{"compound": "Ir(C2H4) adsorbate on Ir(211)", "method": "rev-vdW-DF2", "minimum Ir-Ir bond length between adsorbate and surface [Å]": 2.56, "longest intra-adsorbate Ir-C bond length [Å]": 2.15, "C–H bond length in the adsorbate [Å]": 1.09, "carbon–carbon bond length in the adsorbate [Å]": 1.43}